First-principles data

- Cs$_{3}$F$_{2}$Br (P-3m1): r2SCAN (remark: without LO-TO splitting) top zone-centre optical mode 199 1/cm
- InPO$_{4}$ (indium phosphate) (I4$_{1}$/amd): r2SCAN+rVV10 enthalpy of formation -2.28 eV atom⁻¹
- ZnMg$_{3}$O$_{4}$ (R-3m), -1.5% [0001] uniaxial strain: r2SCAN a-axis lattice constant 2.992 angstrom, lattice constant c 28.74 angstrom, mass density 4.524 g/cm^3, nearest-neighbor distance averaged over all atoms 2.094 angstrom, shortest O–X distance (X in the first shell) 2.083 angstrom, distance from oxygen to the furthest atom in its first coordination sphere 2.128 angstrom
- Li$_{2}$SrGeS$_{2}$Se$_{2}$ (C2): PBEsol calculated direct band gap 1.442 eV
- Hf$_{2}$GeAs$_{3}$ (P-4m2): HISS volume 18.3 A^3/atom
- AcNaSbH (P-6m2): rVV10 calculated energy band gap 0.66 eV
- Ti$_{3}$C (R-3c): PBEsol enthalpy of formation -0.47 eV atom⁻¹
- V$_{4}$GeTe$_{8}$ (F-43m): r2SCAN DOS near E$_{F}$ (about ±0.4 eV) 0.461 states/eV per atom, spin polarization around the Fermi energy 77.08 %, highest spin moment of any atom 2.092 Bohr magnetons